Computed values

Task: estimate the ωB97M-V//ωB97X-D3(BJ) result for the gas-phase dissociative ionization e⁻ + HfCp2F → HfCp2⁺ + F + 2 e⁻ (remark: not checked against measurements).
Answer: minimum energy thermochemically required for the reaction at 0 K 12.11 eV

Task: estimate the B2GP-PLYP-D3(BJ)//ωB97X-D3(BJ) result for the gas-phase dissociative electron attachment e⁻ + GaMe2(SH) → GaMe2 + SH⁻ (remark: not checked against measurements).
Answer: minimum energy thermochemically required for the reaction at 0 K 1.63 eV

Q: What does B2GP-PLYP-D3(BJ)//ωB97X-D3(BJ) give for the gas-phase dissociative ionization e⁻ + ZnCl2(AsH3) → ZnCl2 + AsH3⁺ + 2 e⁻ (remark: not checked against measurements)?
A: The minimum energy thermochemically required for the reaction at 0 K is 10.00 eV.

Task: estimate the CCSD(T)//ωB97X-D3(BJ) result for the gas-phase dissociative electron attachment e⁻ + AlMeCl → AlMe + Cl⁻ (remark: not checked against measurements).
Answer: minimum energy thermochemically required for the reaction at 0 K 0.02 eV

Q: What does PBE0-D3(BJ)//ωB97X-D3(BJ) give for the dissociation of an isolated CCl3Br molecule into CCl3 and Br⁻ upon capture of a free electron (remark: not checked against measurements)?
A: The minimum energy thermochemically required for the reaction at 0 K is -1.13 eV.

Task: estimate the PBE0-D3(BJ)//ωB97X-D3(BJ) result for the dissociation of an isolated SiF3(NCO) molecule into SiF2(NCO) and F⁻ upon capture of a free electron (remark: not checked against measurements).
Answer: minimum energy thermochemically required for the reaction at 0 K 3.51 eV

Task: estimate the B2GP-PLYP-D3(BJ)//ωB97X-D3(BJ) result for the gas-phase dissociative electron attachment e⁻ + SiFCl3 → SiFCl2 + Cl⁻ (remark: not checked against measurements).
Answer: minimum energy thermochemically required for the reaction at 0 K 1.21 eV

Q: What does CCSD(T)//ωB97X-D3(BJ) give for the electron-induced dipolar dissociation of gaseous IrHCl into H⁻ and IrCl⁺ (remark: not checked against measurements)?
A: The minimum energy thermochemically required for the reaction at 0 K is 11.23 eV.

Q: What does B2GP-PLYP-D3(BJ)//ωB97X-D3(BJ) give for the O-loss channel forming HONO⁻ in DEA to gaseous HNO3 (parent molecule: nitric acid) (remark: not checked against measurements)?
A: The minimum energy thermochemically required for the reaction at 0 K is 2.70 eV.

Task: estimate the PBE0-D3(BJ)//ωB97X-D3(BJ) result for the gas-phase dissociative ionization e⁻ + PO2Br → POBr⁺ + O + 2 e⁻ (remark: not checked against measurements).
Answer: minimum energy thermochemically required for the reaction at 0 K 15.40 eV

Q: What does B2GP-PLYP-D3(BJ)//ωB97X-D3(BJ) give for the gas-phase dissociative ionization e⁻ + GeF4(NMe3) → GeF4 + NMe3⁺ + 2 e⁻ (remark: not checked against measurements)?
A: The minimum energy thermochemically required for the reaction at 0 K is 8.71 eV.

Task: estimate the B2GP-PLYP-D3(BJ)//ωB97X-D3(BJ) result for the gas-phase dissociative electron attachment e⁻ + MoPhCl5 → MoPhCl4 + Cl⁻ (remark: not checked against measurements).
Answer: minimum energy thermochemically required for the reaction at 0 K -2.08 eV

Q: What does r²SCAN-D4//ωB97X-D3(BJ) give for the gas-phase ion-pair formation e⁻ + IrO(OH) → IrO⁺ + OH⁻ + e⁻ (remark: not checked against measurements)?
A: The minimum energy thermochemically required for the reaction at 0 K is 12.18 eV.

Task: estimate the PBE0-D3(BJ)//ωB97X-D3(BJ) result for the gas-phase ion-pair formation e⁻ + Si(tBu)Cl3 → SiCl3⁻ + tBu⁺ + e⁻ (remark: not checked against measurements).
Answer: minimum energy thermochemically required for the reaction at 0 K 7.39 eV

Q: What does PBE0-D3(BJ)//ωB97X-D3(BJ) give for the electron-induced dipolar dissociation of gaseous RuO2Cl2 into O⁻ and RuOCl2⁺ (remark: not checked against measurements)?
A: The minimum energy thermochemically required for the reaction at 0 K is 11.99 eV.

Task: estimate the CCSD(T)//ωB97X-D3(BJ) result for the electron-induced dipolar dissociation of gaseous HfH3Cl into Cl⁻ and HfH3⁺ (remark: not checked against measurements).
Answer: minimum energy thermochemically required for the reaction at 0 K 9.39 eV

Q: What does ωB97M-V//ωB97X-D3(BJ) give for the Br-loss channel forming CBr2⁻ in DEA to gaseous CBr3 (remark: not checked against measurements)?
A: The minimum energy thermochemically required for the reaction at 0 K is 0.35 eV.

Task: estimate the ωB97M-V//ωB97X-D3(BJ) result for the gas-phase dissociative ionization e⁻ + AsHMe2 → AsHMe⁺ + CH3 + 2 e⁻ (remark: not checked against measurements).
Answer: minimum energy thermochemically required for the reaction at 0 K 11.13 eV

Task: estimate the PBE0-D3(BJ)//ωB97X-D3(BJ) result for the gas-phase dissociative electron attachment e⁻ + SiEt(OMe)2 → Si(OMe)2 + C2H5⁻ (remark: not checked against measurements).
Answer: minimum energy thermochemically required for the reaction at 0 K 2.00 eV

Q: What does CCSD(T)//ωB97X-D3(BJ) give for the dissociation of an isolated SnHF molecule into SnH and F⁻ upon capture of a free electron (remark: not checked against measurements)?
A: The minimum energy thermochemically required for the reaction at 0 K is 1.60 eV.

Q: What does PBE0-D3(BJ)//ωB97X-D3(BJ) give for the gas-phase electron-impact dissociative ionization WCl(NH2) + e⁻ → NH2⁺ + WCl + 2e⁻ (remark: not checked against measurements; a ground state's spin is unsure)?
A: The minimum energy thermochemically required for the reaction at 0 K is 15.21 eV.

Q: What does B2GP-PLYP-D3(BJ)//ωB97X-D3(BJ) give for the gas-phase dissociative electron attachment e⁻ + RhCp(CO)(SMe2) → Rh(CO)(SMe2)⁻ + Cp (remark: not checked against measurements)?
A: The minimum energy thermochemically required for the reaction at 0 K is 2.26 eV.

Q: What does PBE0-D3(BJ)//ωB97X-D3(BJ) give for the gas-phase dissociative electron attachment e⁻ + HfCp2(NH2)2 → HfCp(NH2)2 + Cp⁻ (remark: not checked against measurements)?
A: The minimum energy thermochemically required for the reaction at 0 K is 2.11 eV.

Task: estimate the CCSD(T)//ωB97X-D3(BJ) result for the gas-phase ion-pair formation e⁻ + GaHF → GaH⁺ + F⁻ + e⁻ (remark: not checked against measurements).
Answer: minimum energy thermochemically required for the reaction at 0 K 9.15 eV

Task: estimate the ωB97M-V//ωB97X-D3(BJ) result for the gas-phase ion-pair formation e⁻ + Se(OH)(OEt) → Se(OH)⁻ + OEt⁺ (rearranged) + e⁻ (remark: not checked against measurements).
Answer: minimum energy thermochemically required for the reaction at 0 K 6.92 eV

Q: What does r²SCAN-D4//ωB97X-D3(BJ) give for the gas-phase dissociative ionization e⁻ + ZnFI → ZnF⁺ + I + 2 e⁻ (remark: not checked against measurements)?
A: The minimum energy thermochemically required for the reaction at 0 K is 12.89 eV.

Q: What does ωB97M-V//ωB97X-D3(BJ) give for the gas-phase dissociative ionization e⁻ + Te(tBu)F → TeF⁺ + tBu + 2 e⁻ (remark: not checked against measurements)?
A: The minimum energy thermochemically required for the reaction at 0 K is 11.28 eV.

Q: What does CCSD(T)//ωB97X-D3(BJ) give for the gas-phase dissociative ionization e⁻ + NbO2 → NbO + O⁺ + 2 e⁻ (remark: not checked against measurements; a large triples correction)?
A: The minimum energy thermochemically required for the reaction at 0 K is 20.15 eV.

Q: What does r²SCAN-D4//ωB97X-D3(BJ) give for the gas-phase dissociative ionization e⁻ + InMe2Cl → InMe2⁺ + Cl + 2 e⁻ (remark: not checked against measurements)?
A: The minimum energy thermochemically required for the reaction at 0 K is 10.19 eV.

Task: estimate the r²SCAN-D4//ωB97X-D3(BJ) result for the gas-phase dissociative electron attachment e⁻ + Sn(vinyl)3 → Sn(vinyl)2⁻ + C2H3 (remark: not checked against measurements).
Answer: minimum energy thermochemically required for the reaction at 0 K 0.55 eV

Task: estimate the B2GP-PLYP-D3(BJ)//ωB97X-D3(BJ) result for the Cl-loss channel forming ScCl⁻ in DEA to gaseous ScCl2 (remark: not checked against measurements).
Answer: minimum energy thermochemically required for the reaction at 0 K 3.84 eV

Task: estimate the B2GP-PLYP-D3(BJ)//ωB97X-D3(BJ) result for the gas-phase dissociative ionization e⁻ + ReH4 → ReH3⁺ + H + 2 e⁻ (remark: not checked against measurements).
Answer: minimum energy thermochemically required for the reaction at 0 K 10.44 eV